When Se2S (C2) is calculated with LDA (remark: doubtful: it includes the strain energy of another functional's geometry), the ΔH_mix from the P3121 end members S and Se is 19.95 meV atom⁻¹.